Calculated properties

CdGaAsO (space group P2) / r2SCAN+rVV10 / mean atomic volume: 18.9 Å³/atom